formula & space group & functional & E$_f$ [eV per atom] & measured \\
\hline
orthorhombic ReI$_3$ (rhenium triiodide) & Pmmn & r2SCAN+rVV10 & 0.1 & ReI3 (phase not stated): formation enthalpy = -10 kJ/mol (single crystal, 298 K) \\
PbS3 & P21/m & r2SCAN+rVV10 & -0.3 & - \\
cubic NaAc$_3$GeTe$_3$ & I4$_1$32 & r2SCAN+rVV10 & -1.6 & - \\
tetragonal ZrCuGe & I4/mmm & PBEsol & -0.7 & - \\
triclinic AuInGa$_{14}$O$_{24}$ & P1 & r2SCANh & -1.9 & - \\
monoclinic Be$_2$Al$_6$O$_{11}$ & C2/c & r2SCAN & -3.2 & - \\
InSbSe3 & Pnma & r2SCAN+rVV10 & -0.5 & - \\
La3SiTe2 & C2/c & r2SCAN+rVV10 & -1.6 & - \\